Computed values

| Compound | Space group | Case | Theory | Remark | Result |
|---|---|---|---|---|---|
| boron monoselenide (BSe) | R-3m | - | MGGAC | - | calculated smallest direct gap 3.866 eV |
| calcium carbide (CaC₂) | I4/mmm | - | PBEsol | - | calculated smallest direct gap 2.167 eV |
| ordered Rb₁.₅KLi₀.₅Bi | R-3m | - | PET-OMat-S+D3(BJ) (machine-learned potential) | - | bulk modulus 13 GPa |
| In₄Ga₂P₅As | P3m1 | uniaxially strained by +4.5% along [1-100] | PBEsol | - | energy relative to the unstrained cell 13.45 meV/atom; uniaxial stress, positive in tension 4.038 GPa |
| WCrNi6 | Pmm2 | - | PET-OMat-S (machine-learned potential) | - | elastic Debye temperature 442.0 K |
| silicon tetrachloride (SiCl₄) | I-43m | - | HSE06+D3 | - | volume 36.7 Å³ per atom |
| Ru3CuCo3 | R3m | - | PBEsol+DMFT | - | calculated band gap 0.00 eV |
| MgPt₂Ni | P4/mmm | AFM stacking of FM (100) layers | PBEsol+SOC | doubtful | magnetic moment 0.00 μB per atom |
| KBaP | F-43m | ε_biax = +2.4% in the (110) plane | LDA | - | volume 35.0 Å³ per atom |
| carbon ditelluride (CTe₂) | P4₂/mnm | under an applied pressure of 1 GPa | r2SCAN+D3(BJ)-ATM | - | calculated band gap 0.50 eV |
| Mg4SSe2Te | R3m | - | PBEsol | - | electron effective mass 0.20 electron masses |
| Nb6AgHg3 | Amm2 | - | PET-OMat-S (machine-learned potential) | - | formation energy 0.14 eV per atom |